Q: What does r²SCAN+rVV10 give for Ni2ZrSnO6 (R3) (remark: not the ground state)?
A: The maximum local spin moment is 1.674 Bohr magnetons.